DFT results

Ni3Fe(11-20) [R-3m] (4.9 Å film) was studied in HSE, where its calculated band gap equals 0.00 eV.
Within r²SCAN, HfMoSi(10-10) [P-62m] (12.1 Å film) is found to have a work function of 4.10 eV.